{"compound": "the reaction 1/2 [IrCl3]2(g) + 3/2 SiH4(g) → Ir(s) + 3/2 SiCl2(g) + 3 H2(g)", "method": "ωB97M(2) with measured sublimation enthalpies", "remark": "the same calculation in ωB97M-V missed its lab check", "reaction enthalpy at 298 K [eV]": -1.97}
{"compound": "reaction 4/3 AlH3(N(CH3)3)(g) + 1/2 [RhCl(CO)2]2(g) → RhAl(s) + 1/3 AlCl3(g) + 4/3 N(CH3)3(g) + 2 CO(g) + 2 H2(g)", "method": "CCSD(T) with measured sublimation enthalpies and rev-vdW-DF2's formation energy of the solid", "reaction enthalpy at 298 K [eV]": -2.16}
{"compound": "reaction Cu(hfac)(vtms)(g) + 3/2 [Al(N(CH3)2)3]2(g) + 7/2 H2(g) → CuAl2(s) + Al(N(CH3)2)2(hfac)(g) + vtms(g) + 7 HN(CH3)2(g)", "system": "hfac: hexafluoroacetylacetonate, vtms: vinyltrimethylsilane, SiC5H12", "method": "ωB97M(2) with measured sublimation enthalpies and rev-vdW-DF2's formation energy of the solid", "remark": "the same calculation in ωB97M-V missed its lab check", "reaction enthalpy at 298 K [eV]": 3.37}
{"compound": "reaction Sc(N(CH3)2)3(g) + 3 Al(C2H5)3(g) → Al3Sc(s) + 3 CH3NCH2(g) + 9 C2H4(g) + 6 H2(g)", "method": "ωB97M-V with measured sublimation enthalpies and rev-vdW-DF2's formation energy of the solid", "remark": "this method missed its lab check", "reaction enthalpy at 298 K [eV]": 9.70}